| Formula | Case | Method | Remark | Work function with the adsorbate [eV] |
|---|---|---|---|---|
| bare Pnma-NiSi(010) (shortest cell edge along b) | reacted N2O (split into N2 (on Ni) and O (on Si)), at a coverage of 0.89/nm² | r2SCAN on r2SCAN+rVV10 geometries | the thin slab distorts; the surface is metastable, as it has a lower form; other products may be lower | 4.93 |
| clean Ru(0001) surface | intact adsorbed H2, at a coverage of 0.99/nm² | r2SCAN on r2SCAN+rVV10 geometries | partly dissociated, with a bond stretched by over 18%; at best metastable, as a reacted form is lower | 4.87 |
| clean Cu(111) surface | reacted COS (split into CO (on Cu) and S (on Cu)), at a coverage of 1.14/nm² | r2SCAN on r2SCAN+rVV10 geometries | other products may be lower | 5.26 |
| bare Mo(110) | reacted MeOH (split into CH3O (on Mo) and H (on Mo)), coverage 0.89 per nm² | r2SCAN on r2SCAN+rVV10 geometries | other products may be lower | 4.15 |
| clean Al(111) surface | intact adsorbed SiH2Cl2, at a coverage of 0.91/nm² | r2SCAN on r2SCAN+rVV10 geometries | partly dissociated, with a bond stretched by over 18%; at best metastable, as a reacted form is lower | 4.48 |
| clean W(110) surface | reacted HCl (split into Cl (on W) and H (on W)), at a coverage of 0.88/nm² | r2SCAN on r2SCAN+rVV10 geometries | other products may be lower | 4.74 |
| clean Ir(111) surface | adsorbed product of the step W(CO)5* → W(CO)4* + CO* (earlier: W(CO)6 dissociates at its bond to CO), at a coverage of 0.98/nm² | r2SCAN on r2SCAN+rVV10 geometries | the product may have lower forms | 5.83 |
| clean Rh(111) surface | reacted HCl (split into Cl (on Rh) and H (on Rh)), at a coverage of 1.01/nm² | r2SCAN on r2SCAN+rVV10 geometries | other products may be lower | 5.25 |
| pristine TiN (100) facet | intact adsorbed BuOH, at a coverage of 0.86/nm² | r2SCAN on r2SCAN+rVV10 geometries | - | 2.21 |
| distorted cubic TaN(100) without adsorbates | reacted acetylacetone (enol) (split into C5H7O (on Ta) and OH (on Ta)), at a coverage of 0.65/nm² | r2SCAN on r2SCAN+rVV10 geometries | the thin slab distorts; the surface is metastable, as it has a lower form; other products may be lower | 3.28 |
| bare Co(0001) | reacted MoOCl4 (split into Cl2MoO (on Co) and 2 × Cl (on Co)), coverage 1.19 per nm² | r2SCAN on r2SCAN+rVV10 geometries | other products may be lower | 5.13 |
| uncovered (111) face of CoSi2 with a terminal silicon–cobalt–silicon trilayer | intact adsorbed CF2, at a coverage of 0.91/nm² | r2SCAN on r2SCAN+rVV10 geometries | at best metastable, as a reacted form is lower | 5.42 |
| pristine RuAl (110) facet | reacted CF3 (split into CF (on Ru) and 2 × F (on Al and Ru)), at a coverage of 1.00/nm² | r2SCAN on r2SCAN+rVV10 geometries | other products may be lower | 4.77 |
| bare, unpassivated (001) surface of the C54 polymorph of TiSi2 | intact adsorbed HCOOH, at a coverage of 0.64/nm² | r2SCAN on r2SCAN+rVV10 geometries | the thin slab distorts; the surface is metastable, as it has a lower form | 3.52 |
| bare NiAl(110) | reacted AsH3 (split into AsH (on Al and Ni) and 2 × H (on Ni)), coverage 1.08 per nm² | r2SCAN on r2SCAN+rVV10 geometries | other products may be lower | 4.48 |